DFT results

Crystal, Symmetry, Method, ΔE (vs. P63/mmc phase) [meV/atom]
boron nitride, #216, DFT (LDA), -63.57